formula, system, functional, frequency of the lowest Γ-point optical mode (negative values denote imaginary frequencies) [cm⁻¹]
cuprite cuprous oxide, "+4.5% biaxial strain in the (001) plane, other dimensions held", PET-OMAD-S+D3(BJ) (machine-learned potential), 18.56